Within r²SCAN, Cs2MgGe [Cmcm] (in the unit cell of Cs2MgPb) is found to have a θ_D from elastic constants of 84.89 K.

Ba2Mg6GaSi2 [Cm] was studied in r²SCAN, where its average of the 5 shortest interatomic distances from the Ga site equals 2.816 Å.